With hybrid DFT (HSE06), we obtain for the (102) surface of tetragonal ordered Hf₀.₅Zr₀.₅O₂ in P4̄m2 (terminated by a half layer of O, with a half layer of O and Zr beneath, from the bulk band edges) an IP of 8.99 eV. With r²SCAN+rVV10, we obtain for the (100) surface of orthorhombic BaCu₂Te₂ in Pnma (Ba-terminated, with Te beneath) an occupied surface-state energy relative to the VBM of 0.26 eV and an azimuthally averaged tensile surface stress of 0.2 N/m. Calculations on a Zr(Nd) center in rhombohedral Ba₂NdSbO₆ in R3̄ with hybrid DFT (HSE06) (remark: 4f levels left out) yield a (-1/+1) CTL above the VBM of 4.34 eV, a (-1/+1) CTL below the CBM of 1.39 eV, a (-3/-1) CTL above the VBM of 4.37 eV and a (-3/-1) CTL below the CBM of 1.36 eV. Calculations on the (100) surface of Bi2(SeO3)2(SeO4) in C2/c (ending in O over O and Bi, from the bulk band edges) with hybrid DFT (HSE06) yield an electron affinity χ of 2.97 eV. Calculations on the (102) surface of monoclinic BaCuTaSe₄ in P2₁/m (terminated by Se (out of 3 Se), with Cu, Ta, Ba, Se, 2 Se (out of 3 Se) and 3 Se beneath) with r²SCAN+rVV10 yield an out-of-plane displacement of outer selenium atoms (positive away from the slab centre) of 0.21 angstrom. With DD-RSH-CAM, we obtain for a V(Se) center in monoclinic As₂SeS₂ in P2₁/c (remark: further charges may be stable) a (0/+2) CTL above the VBM of 0.88 eV, a (0/+2) CTL below the CBM of 1.07 eV, a (-1/0) CTL above the VBM of 1.55 eV and a (-1/0) CTL below the CBM of 0.40 eV. Calculations on VPS4 in P-1 with r²SCAN+rVV10 yield a net spin moment of 0.00 Bohr magnetons per atom. With r²SCAN with HSE06 band edges, we obtain for an Oᵢ center in trigonal Ba₂(BO₃)Br in P3̄m1 (remark: further charges may be stable) an unpaired electron count at charge 0 of 0.00, an unpaired electron count at charge -1 of 1 and an unpaired electron count at charge -2 of 0.00. Calculations on a Sb(Se) center in orthorhombic PtGeSe in Pca2₁ with r²SCAN with HSE06 band edges yield an unpaired electron count at charge 0 of 1 and an unpaired electron count at charge -1 of 0.00. With DFT (r2SCAN), we obtain for a V(Ag)⁰ center in tetragonal Ag₂RhF₆ in P4₂/mnm (Ag-rich) a formation energy without structural relaxation of 1.68 eV and a ΔM_tot of 1 μB. With hybrid DFT (HSE06), we obtain for the (011) surface of monoclinic barium tellurite in P2₁/m (Te-terminated, with O beneath, from the bulk band edges) an IP of 5.91 eV. Calculations on a Hᵢ center in monoclinic Cu₂HfTe₃ in C2/m (in the growth that favours it most) with r²SCAN with HSE06 band edges yield a formation energy in the +1 charge state with the Fermi level at the valence band maximum of 1.59 eV, a formation energy in the 0 charge state with the Fermi level at the valence band maximum of 1.73 eV and a formation energy in the -1 charge state with the Fermi level at the valence band maximum of 1.89 eV.